Computed values

Within SCAN, As4Se3SBr4 (Cm) (remark: doubtful: it includes the strain energy of another functional's geometry) is found to have a mixing energy relative to AsSeBr and AsSBr in the P21/m structure of 7.818 meV/atom.